{"compound": "PaIrGa2", "space_group": "Cmcm", "method": "PBEsol", "charge-current spin polarization Pj (majority spin positive) [%]": 0.0}
{"compound": "LaRuSi", "space_group": "#129", "method": "r²SCAN", "charge-current spin polarization Pj (majority spin positive) [%]": 0.0, "lowest plasma frequency ωp along any direction [eV]": 3.37, "highest Drude plasma frequency along any direction [eV]": 3.92, "ρλ figure of merit [10⁻¹⁶ Ω m²]": 15.5, "best-axis ρλ product [10⁻¹⁶ Ω m²]": 12.5, "highest ρλ among the transport axes [10⁻¹⁶ Ω m²]": 17.6}
{"compound": "VAl3", "space_group": "I4/mmm", "method": "r²SCAN", "charge-current spin polarization Pj (majority spin positive) [%]": 0.0, "lowest plasma frequency ωp along any direction [eV]": 1.42, "highest Drude plasma frequency along any direction [eV]": 2.58, "ρλ figure of merit [10⁻¹⁶ Ω m²]": 31.4, "best-axis ρλ product [10⁻¹⁶ Ω m²]": 24.2, "highest ρλ among the transport axes [10⁻¹⁶ Ω m²]": 79.2}
{"compound": "La2ZnGe6", "space_group": "#38", "method": "r²SCAN", "charge-current spin polarization Pj (majority spin positive) [%]": 0.0, "lowest plasma frequency ωp along any direction [eV]": 2.00, "highest Drude plasma frequency along any direction [eV]": 4.41, "ρλ figure of merit [10⁻¹⁶ Ω m²]": 25.8, "best-axis ρλ product [10⁻¹⁶ Ω m²]": 17.8, "highest ρλ among the transport axes [10⁻¹⁶ Ω m²]": 60.7}
{"compound": "Ni2BeSi2", "space_group": "#164", "method": "r²SCAN", "charge-current spin polarization Pj (majority spin positive) [%]": 0.0}
{"compound": "Ru2VGa", "space_group": "I4/mmm", "method": "r²SCAN", "charge-current spin polarization Pj (majority spin positive) [%]": 0.0, "lowest plasma frequency ωp along any direction [eV]": 1.08, "highest Drude plasma frequency along any direction [eV]": 1.18, "ρλ figure of merit [10⁻¹⁶ Ω m²]": 110.9, "best-axis ρλ product [10⁻¹⁶ Ω m²]": 105.8, "highest ρλ among the transport axes [10⁻¹⁶ Ω m²]": 122.8}
{"compound": "LaCBr", "space_group": "#12", "method": "r²SCAN", "charge-current spin polarization Pj (majority spin positive) [%]": 0.0, "lowest plasma frequency ωp along any direction [eV]": 0.25, "highest Drude plasma frequency along any direction [eV]": 4.19, "ρλ figure of merit [10⁻¹⁶ Ω m²]": 31.2, "best-axis ρλ product [10⁻¹⁶ Ω m²]": 16.7, "rms Fermi velocity [10⁵ m/s]": 4.70}
{"compound": "Zr2CBr2 MXene", "method": "r2SCAN+rVV10", "charge-current spin polarization Pj (majority spin positive) [%]": 0.0, "rms Fermi velocity [10⁵ m/s]": 4.08, "ρλ figure of merit [10⁻¹⁶ Ω m²]": 55.2, "best-axis ρλ product [10⁻¹⁶ Ω m²]": 37.6, "highest Drude plasma frequency along any direction [eV]": 2.67, "plasma frequency averaged over directions in the layer plane [eV]": 2.67}
{"compound": "LuIrGe", "space_group": "Pnma", "method": "r2SCAN+rVV10", "charge-current spin polarization Pj (majority spin positive) [%]": 0.0, "rms Fermi velocity [10⁵ m/s]": 3.85, "lowest plasma frequency ωp along any direction [eV]": 1.99, "ρλ figure of merit [10⁻¹⁶ Ω m²]": 33.6, "best-axis ρλ product [10⁻¹⁶ Ω m²]": 27.5, "highest ρλ among the transport axes [10⁻¹⁶ Ω m²]": 44.1}
{"compound": "lanthanum diiodide", "space_group": "#139", "method": "r2SCAN+rVV10", "charge-current spin polarization Pj (majority spin positive) [%]": 0.0, "rms Fermi velocity [10⁵ m/s]": 4.75, "lowest plasma frequency ωp along any direction [eV]": 0.65, "ρλ figure of merit [10⁻¹⁶ Ω m²]": 39.2, "best-axis ρλ product [10⁻¹⁶ Ω m²]": 26.9, "highest ρλ among the transport axes [10⁻¹⁶ Ω m²]": 495.6}
{"compound": "Fe3Ru4Ge", "space_group": "Im-3m", "method": "r²SCAN", "charge-current spin polarization Pj (majority spin positive) [%]": 0.0, "lowest plasma frequency ωp along any direction [eV]": 3.83, "highest Drude plasma frequency along any direction [eV]": 3.83, "ρλ figure of merit [10⁻¹⁶ Ω m²]": 11.6, "best-axis ρλ product [10⁻¹⁶ Ω m²]": 11.6, "highest ρλ among the transport axes [10⁻¹⁶ Ω m²]": 11.6}
{"compound": "BiPd2Te3", "space_group": "P3m1", "method": "r2SCAN+rVV10", "charge-current spin polarization Pj (majority spin positive) [%]": 0.0, "rms Fermi velocity [10⁵ m/s]": 7.64, "lowest plasma frequency ωp along any direction [eV]": 4.09, "ρλ figure of merit [10⁻¹⁶ Ω m²]": 17.5, "best-axis ρλ product [10⁻¹⁶ Ω m²]": 15.7, "highest ρλ among the transport axes [10⁻¹⁶ Ω m²]": 22.7}
{"compound": "PaUCo2", "space_group": "C2", "method": "r²SCAN", "charge-current spin polarization Pj (majority spin positive) [%]": 0.0, "lowest plasma frequency ωp along any direction [eV]": 2.48, "highest Drude plasma frequency along any direction [eV]": 2.78, "ρλ figure of merit [10⁻¹⁶ Ω m²]": 18.5, "best-axis ρλ product [10⁻¹⁶ Ω m²]": 16.0, "highest ρλ among the transport axes [10⁻¹⁶ Ω m²]": 20.4}
{"compound": "Nb2CAs MAX phase", "method": "r²SCAN", "charge-current spin polarization Pj (majority spin positive) [%]": 0.0, "lowest plasma frequency ωp along any direction [eV]": 4.81, "highest Drude plasma frequency along any direction [eV]": 5.80, "ρλ figure of merit [10⁻¹⁶ Ω m²]": 12.7, "best-axis ρλ product [10⁻¹⁶ Ω m²]": 10.7, "highest ρλ among the transport axes [10⁻¹⁶ Ω m²]": 14.1}
{"compound": "KMo3Te9", "space_group": "#8", "method": "r2SCAN+rVV10", "charge-current spin polarization Pj (majority spin positive) [%]": 0.0, "rms Fermi velocity [10⁵ m/s]": 4.65, "lowest plasma frequency ωp along any direction [eV]": 0.38, "ρλ figure of merit [10⁻¹⁶ Ω m²]": 71.9, "best-axis ρλ product [10⁻¹⁶ Ω m²]": 29.4, "highest ρλ among the transport axes [10⁻¹⁶ Ω m²]": 793.8}
{"compound": "Zr3AsSe3", "space_group": "#221", "method": "r²SCAN", "charge-current spin polarization Pj (majority spin positive) [%]": 0.0, "lowest plasma frequency ωp along any direction [eV]": 4.74, "highest Drude plasma frequency along any direction [eV]": 4.74, "ρλ figure of merit [10⁻¹⁶ Ω m²]": 14.6, "best-axis ρλ product [10⁻¹⁶ Ω m²]": 14.6, "highest ρλ among the transport axes [10⁻¹⁶ Ω m²]": 14.6}
{"compound": "Li3Pd3InGe5", "space_group": "#55", "method": "r²SCAN", "charge-current spin polarization Pj (majority spin positive) [%]": 0.0}
{"compound": "Hf3AsSe3", "space_group": "#176", "method": "r²SCAN", "charge-current spin polarization Pj (majority spin positive) [%]": 0.0, "lowest plasma frequency ωp along any direction [eV]": 1.47, "highest Drude plasma frequency along any direction [eV]": 2.64, "ρλ figure of merit [10⁻¹⁶ Ω m²]": 37.9, "best-axis ρλ product [10⁻¹⁶ Ω m²]": 20.1, "highest ρλ among the transport axes [10⁻¹⁶ Ω m²]": 68.3}
{"compound": "Nb2PTe2", "space_group": "#166", "method": "r2SCAN+rVV10", "charge-current spin polarization Pj (majority spin positive) [%]": 0.0, "rms Fermi velocity [10⁵ m/s]": 5.01, "lowest plasma frequency ωp along any direction [eV]": 0.64, "ρλ figure of merit [10⁻¹⁶ Ω m²]": 21.8, "best-axis ρλ product [10⁻¹⁶ Ω m²]": 14.7, "highest ρλ among the transport axes [10⁻¹⁶ Ω m²]": 528.2}
{"compound": "AcCuSb2", "space_group": "#129", "method": "r2SCAN+rVV10", "charge-current spin polarization Pj (majority spin positive) [%]": 0.0}
{"compound": "ScCd7", "space_group": "#63", "method": "r²SCAN", "charge-current spin polarization Pj (majority spin positive) [%]": 0.0, "lowest plasma frequency ωp along any direction [eV]": 4.11, "highest Drude plasma frequency along any direction [eV]": 4.37, "ρλ figure of merit [10⁻¹⁶ Ω m²]": 17.9, "best-axis ρλ product [10⁻¹⁶ Ω m²]": 17.3, "highest ρλ among the transport axes [10⁻¹⁶ Ω m²]": 18.2}
{"compound": "Ca2GeSi", "space_group": "#38", "method": "r²SCAN", "charge-current spin polarization Pj (majority spin positive) [%]": 0.0, "plasma frequency anisotropy ωp,max/ωp,mid": 1.2}
{"compound": "Zr5Si3", "space_group": "#140", "method": "r²SCAN", "charge-current spin polarization Pj (majority spin positive) [%]": 0.0, "lowest plasma frequency ωp along any direction [eV]": 1.94, "highest Drude plasma frequency along any direction [eV]": 3.57, "ρλ figure of merit [10⁻¹⁶ Ω m²]": 24.3, "best-axis ρλ product [10⁻¹⁶ Ω m²]": 14.2, "highest ρλ among the transport axes [10⁻¹⁶ Ω m²]": 37.5}
{"compound": "Ta2CAs", "space_group": "#194", "method": "r²SCAN", "charge-current spin polarization Pj (majority spin positive) [%]": 0.0}
{"compound": "CaGeN", "space_group": "P4/nmm", "method": "r2SCAN+rVV10", "charge-current spin polarization Pj (majority spin positive) [%]": 0.0}
{"compound": "Na2SrPdBi4", "space_group": "#129", "method": "r2SCAN+rVV10", "charge-current spin polarization Pj (majority spin positive) [%]": 0.0, "rms Fermi velocity [10⁵ m/s]": 9.37, "lowest plasma frequency ωp along any direction [eV]": 1.84, "ρλ figure of merit [10⁻¹⁶ Ω m²]": 14.6, "best-axis ρλ product [10⁻¹⁶ Ω m²]": 10.3, "highest ρλ among the transport axes [10⁻¹⁶ Ω m²]": 88.5}
{"compound": "Li6GeSi", "space_group": "#74", "method": "r²SCAN", "charge-current spin polarization Pj (majority spin positive) [%]": 0.0, "plasma frequency anisotropy ωp,max/ωp,mid": 1.2}
{"compound": "Y2Rh3Ga", "space_group": "#166", "method": "r²SCAN", "charge-current spin polarization Pj (majority spin positive) [%]": 0.0, "lowest plasma frequency ωp along any direction [eV]": 3.34, "highest Drude plasma frequency along any direction [eV]": 4.89, "ρλ figure of merit [10⁻¹⁶ Ω m²]": 16.3, "best-axis ρλ product [10⁻¹⁶ Ω m²]": 11.7, "highest ρλ among the transport axes [10⁻¹⁶ Ω m²]": 20.2}
{"compound": "TaNbTe6", "space_group": "Pm", "method": "r2SCAN+rVV10", "charge-current spin polarization Pj (majority spin positive) [%]": 0.0, "rms Fermi velocity [10⁵ m/s]": 5.94, "lowest plasma frequency ωp along any direction [eV]": 0.85, "ρλ figure of merit [10⁻¹⁶ Ω m²]": 32.1, "best-axis ρλ product [10⁻¹⁶ Ω m²]": 14.7, "highest ρλ among the transport axes [10⁻¹⁶ Ω m²]": 277.0}
{"compound": "LaPdH4", "space_group": "#63", "method": "PBEsol", "charge-current spin polarization Pj (majority spin positive) [%]": 0.0, "plasma frequency anisotropy ωp,max/ωp,mid": 1.2}
{"compound": "Lu7Pd2Te2", "space_group": "Imm2", "method": "r2SCAN+rVV10", "charge-current spin polarization Pj (majority spin positive) [%]": 0.0, "rms Fermi velocity [10⁵ m/s]": 2.41, "lowest plasma frequency ωp along any direction [eV]": 0.93, "ρλ figure of merit [10⁻¹⁶ Ω m²]": 28.6, "best-axis ρλ product [10⁻¹⁶ Ω m²]": 11.9, "highest ρλ among the transport axes [10⁻¹⁶ Ω m²]": 130.9}
{"compound": "ZrTiTe4", "space_group": "#10", "method": "r2SCAN+D4", "charge-current spin polarization Pj (majority spin positive) [%]": 0.0, "rms Fermi velocity [10⁵ m/s]": 3.64, "lowest plasma frequency ωp along any direction [eV]": 1.30, "highest Drude plasma frequency along any direction [eV]": 2.32, "ρλ figure of merit [10⁻¹⁶ Ω m²]": 50.3, "best-axis ρλ product [10⁻¹⁶ Ω m²]": 36.7}